Computed values

ZnSrBaGe (space group R3m) was studied in DFT-HSE06, where its calculated VBM–CBM gap equals 0.00 eV.